{"compound": "HfNb2MoC4", "space_group": "C2/m", "system": "(010) surface, 4.7 Å film", "method": "MACE-MPA-0 (machine-learned potential)", "surface formation energy [J/m^2]": 2.68}
{"compound": "Ca3Ga2Ge4", "space_group": "C2/m", "system": "(010) face, 8.2 Å slab", "method": "r²SCAN", "surface formation energy [J/m^2]": 0.90}
{"compound": "RhCu5", "space_group": "Cmmm", "system": "(100) surface, 7.3 Å film", "method": "PET-MAD-S 1.6 (machine-learned potential)", "surface formation energy [J/m^2]": 1.91}
{"compound": "CsNiI3", "space_group": "P63/mmc", "system": "(10-10) face, 6.8 Å slab", "method": "PET-OMat-S+D3(BJ) (machine-learned potential)", "remark": "not the ground state", "surface formation energy [J/m^2]": 0.18}
{"compound": "RbKAuAs", "space_group": "Ama2", "system": "(110) face, 12.1 Å slab", "method": "HSE06", "remark": "doubtful: it includes the strain energy of another functional's geometry", "surface formation energy [J/m^2]": 0.53}
{"compound": "SnZn2Sb2", "space_group": "I4cm", "system": "(100) surface, 16.6 Å film", "method": "PET-MAD-S 1.6 (machine-learned potential)", "surface formation energy [J/m^2]": 0.39}
{"compound": "HfTiSi", "space_group": "P-62m", "system": "(10-10) face, 18.0 Å slab", "method": "PBEsol", "surface formation energy [J/m^2]": 2.62}
{"compound": "Ti3Se4", "space_group": "C2/m", "system": "(010) face, 8.7 Å slab", "method": "PBEsol", "surface formation energy [J/m^2]": 0.90}
{"compound": "KTiPSe5", "space_group": "C2/m", "system": "(110) face, 13.5 Å slab", "method": "PET-OMAD-S (machine-learned potential)", "surface formation energy [J/m^2]": 0.32}
{"compound": "RuPdGeSi", "space_group": "Pmn21", "system": "(100) face, 9.4 Å slab", "method": "OFR2", "remark": "doubtful: it includes the strain energy of another functional's geometry", "surface formation energy [J/m^2]": 1.77}
{"compound": "MgRhSb", "space_group": "F-43m", "system": "(110) face, 8.7 Å slab", "method": "HISS", "remark": "doubtful: it includes the strain energy of another functional's geometry", "surface formation energy [J/m^2]": 1.00}
{"compound": "CaYAuGe", "space_group": "F-43m", "system": "(110) face, 10.1 Å slab", "method": "HSE06", "remark": "doubtful: it includes the strain energy of another functional's geometry", "surface formation energy [J/m^2]": 0.79}
{"compound": "Mg3BN3", "space_group": "P63/m", "system": "(0001) face, 6.7 Å slab", "method": "HSE06", "surface formation energy [J/m^2]": 0.71}
{"compound": "vacancy-ordered double perovskite Cs2SnBr6", "system": "(111) face, 18.7 Å slab", "method": "PBEsol", "surface formation energy [J/m^2]": 0.07}
{"compound": "Ba2AgIn2", "space_group": "C2/m", "system": "(010) surface, 5.2 Å film", "method": "HISS", "remark": "doubtful: it includes the strain energy of another functional's geometry", "surface formation energy [J/m^2]": 0.53}
{"compound": "PdCu4", "space_group": "C2/m", "system": "(010) face, 7.3 Å slab", "method": "LDA", "remark": "doubtful: it includes the strain energy of another functional's geometry", "surface formation energy [J/m^2]": 1.96}
{"compound": "LaPtAs", "space_group": "I41md", "system": "(110) surface, 8.9 Å film", "method": "r²SCAN+SOC", "remark": "doubtful: it includes the strain energy of another functional's geometry", "surface formation energy [J/m^2]": 1.01}
{"compound": "Pt2Cu3", "space_group": "P42/m", "system": "(110) surface, 8.2 Å film", "method": "HISS", "remark": "doubtful: it includes the strain energy of another functional's geometry", "surface formation energy [J/m^2]": 1.89}
{"compound": "MgZrSb", "space_group": "P4/nmm", "system": "(100) face, 10.8 Å slab", "method": "LDA", "remark": "doubtful: it includes the strain energy of another functional's geometry", "surface formation energy [J/m^2]": 1.34}
{"compound": "Y6Al2C", "space_group": "Fm-3m", "system": "(111) face, 22.1 Å slab", "method": "N12", "remark": "doubtful: it includes the strain energy of another functional's geometry", "surface formation energy [J/m^2]": 1.21}
{"compound": "VMo3Ga2C2", "space_group": "P3m1", "system": "(11-20) face, 7.5 Å slab", "method": "LDA", "remark": "doubtful: it includes the strain energy of another functional's geometry", "surface formation energy [J/m^2]": 2.79}
{"compound": "Hf2InN", "space_group": "R3m", "system": "(11-20) face, 4.8 Å slab", "method": "PET-OMat-S (machine-learned potential)", "surface formation energy [J/m^2]": 1.62}
{"compound": "V2Se3", "space_group": "P21/m", "system": "(010) face, 9.8 Å slab", "method": "HSE06", "remark": "doubtful: it includes the strain energy of another functional's geometry", "surface formation energy [J/m^2]": 0.62}
{"compound": "Sc6Sn2O", "space_group": "P-3m1", "system": "(0001) face, 20.4 Å slab", "method": "HSE06", "remark": "doubtful: it includes the strain energy of another functional's geometry", "surface formation energy [J/m^2]": 1.24}